Crystal	Space group	Case	Theory	Remark	Result
tetragonal Ti4AuTl3	P4/mmm	-	GGA-PBEsol	-	enthalpy of formation -0.08 eV atom⁻¹
orthorhombic Sr6ZnAl	Cmmm	-	r²SCAN	-	D(E) averaged from about 0.4 eV below to about 0.4 eV above EF 0.906 states/eV per atom
rhombohedral Nb2Co3Cu	R-3m	-	GGA-PBEsol	-	elastic constant C33 412.1 GPa; elastic constant C44 90.83 GPa; Poisson's ratio from the Hill-averaged bulk and shear moduli 0.303; polycrystalline longitudinal elastic wave velocity vl 6.422 km s⁻¹; speed of sound (shear waves, polycrystal) 3.416 km s⁻¹; elastic Debye temperature θD 489.8 K
monoclinic CsRbAg6Te4	C2/m	uniaxial ε_[001] = +1.6%, ε⊥ = 0	HSE	-	calculated band gap Eg 2.77 eV
Rb2NbCl6	Fm-3m	-	r²SCAN	-	D(E) averaged from about 0.2 eV below to about 0.2 eV above EF 1.176 states/eV per atom; isotropic shear modulus μ (Hill approximation) 8.04 GPa; Young's modulus (Voigt–Reuss–Hill average) 20.56 GPa; elastic constant C11 22.65 GPa; elastic constant C12 11.93 GPa; elastic constant C44 10.55 GPa
rhombohedral V2WCr2	R-3m	-	PET-OMat-S (machine-learned potential)	without LO-TO splitting	top zone-centre optical mode 293 1/cm
Sc3CoPt2	P4/mmm	at 8 GPa	GGA-PBEsol	-	unit cell dimension a 3.174 Å; lattice constant c 9.327 Å; D_calc 10.32 g/cm^3; average nearest-neighbour interatomic distance 2.715 Å; minimum first-shell coordination distance d_min of Co 2.674 Å; longest center-to-vertex distance in the Co coordination polyhedron 2.674 Å
monoclinic Ga2Al4N3As3	Cm	-	GGA-PBEsol	-	calculated band gap Eg 0.00 eV
hexagonal TaCu3	P6_3/mmc	-	EAM (force field)	-	isotropic shear modulus μ (Hill approximation) 56.39 GPa; Young's modulus (Voigt–Reuss–Hill average) 153.2 GPa; elastic constant C11 269.5 GPa; elastic constant C12 153.9 GPa; elastic constant C13 111.8 GPa; elastic constant C33 327.5 GPa
monoclinic HfTaNb2W4	C2/m	-	r²SCAN	-	enthalpy of formation 0.03 eV atom⁻¹
anti-K2NiF4-type K4OBr2	-	+1% uniaxial deformation along [110]	r²SCAN	-	calculated min. direct gap 1.387 eV
monoclinic TaMnSe5	P2_1/m	+1.5% uniaxial deformation along [010]	PBEsol+DMFT	not the ground state	largest local d moment surviving at long times in the paramagnet 3.690 Bohr magnetons; highest instantaneous on-site magnetic moment of the d electrons 3.841 Bohr magnetons
tetragonal Sr2Pd4As3Sb	P-4m2	-	GGA-PBEsol	-	D(E) averaged from about 0.2 eV below to about 0.2 eV above EF 0.512 states/eV per atom
tetragonal YCrNi6	P4/mmm	-	GGA-PBEsol	-	elastic constant C11 261.7 GPa; elastic constant C12 122.1 GPa; elastic constant C13 132.0 GPa; elastic constant C33 253.3 GPa; elastic constant C44 84.65 GPa; Poisson's ratio from the Hill-averaged bulk and shear moduli 0.303
rhombohedral Hg2Zn3S3Te2	R3m	-	B3LYP	-	calculated min. direct gap 0.912 eV
tetragonal ordered Hf0.75Zr0.25O2	P-4m2	-	optB88-vdW	-	atomic volume 11.3 Å³ per atom
Y2TaNbPb2	P-4m2	-	GGA-PBEsol	-	enthalpy of formation -0.23 eV atom⁻¹
orthorhombic Cr3FeCo4	Pmm2	-	r²SCAN	-	atomic volume 10.3 Å³ per atom
PtAu2Cu4	Cmmm	-	GGA-PBEsol	-	calculated band gap Eg 0.00 eV
monoclinic Fe3Pt8	C2/m	-	SevenNet-l3i5 (machine-learned potential)	without LO-TO splitting	top zone-centre optical mode 188 1/cm
SnHg2STe2	Imm2	-	GGA-PBEsol	-	D(E) averaged from about 0.2 eV below to about 0.2 eV above EF 0.306 states/eV per atom
hexagonal NbPtAl	P-62m	keeping the NbPtIn lattice	GGA-PBEsol	-	D(E) averaged from about 0.2 eV below to about 0.2 eV above EF 0.797 states/eV per atom
orthorhombic zirconium disilicide	Cmcm	at 5 GPa	mTASK	-	D(E) averaged from about 0.2 eV below to about 0.2 eV above EF 0.176 states/eV per atom
hexagonal ZrPdGe	P6_3mc	-	r²SCAN	-	atomic volume 17.8 Å³ per atom
orthorhombic V6Al2C	Immm	-	GGA-PBEsol	-	calculated band gap Eg 0.00 eV
tetragonal copper indium telluride	I-42d	-0.75% uniaxial deformation along [001]	GGA-PBEsol	-	strain energy 0.197 meV per atom; uniaxial tensile stress (negative in compression) -0.267 GPa
La2Er2In2O	I4/mmm	-	HSE	-	calculated band gap Eg 0.00 eV
monoclinic ZrNi3Ge2Si2	Pm	+3.6% shear, axes [010] and [100]	MS0	-	D(E) averaged from about 0.2 eV below to about 0.2 eV above EF 0.371 states/eV per atom
hexagonal ordered GaSe0.75S0.25	P6_3mc	at 3 GPa	HSE06+D3	-	relative change in volume ΔV/V0 -7.006 %
K2RuCl6	P-3m1	-	GAM	-	magnetic moment 0.22 μ_B/atom
tetragonal MgGa6Al	P4/mmm	at 7.5 GPa	HSEsol	doubtful: the k-mesh, or the interpolation on it, may be too coarse	D(E) averaged from about 0.2 eV below to about 0.2 eV above EF 0.286 states/eV per atom
monoclinic HgAlInS2Te2	C2	-	PET-MAD-S 1.6 (machine-learned potential)	-	atomic volume 29.7 Å³ per atom